Computed values

Calculations on LaY14In (Amm2) with DFT (r2SCAN) yield a bare plasma frequency ω_pl of 1.08 eV, an rms electron group velocity at E_F of 1.26 ×10⁵ m/s, a resistivity–mean free path product (ρλ) of 58.8 ×10⁻¹⁶ Ω m², a smallest principal plasma frequency of 1.02 eV, a highest plasma frequency ω_p in any direction of 1.14 eV and a ρλ product along the best axis of 52.6 ×10⁻¹⁶ Ω m². With DFT (r2SCAN), we obtain for Hf2Mo4Ga3C3 (C2/c) a bare plasma frequency ω_pl of 2.75 eV, an rms electron group velocity at E_F of 2.96 ×10⁵ m/s, a resistivity–mean free path product (ρλ) of 20.3 ×10⁻¹⁶ Ω m², a smallest principal plasma frequency of 1.84 eV, a highest plasma frequency ω_p in any direction of 3.10 eV and a ρλ product along the best axis of 16.1 ×10⁻¹⁶ Ω m².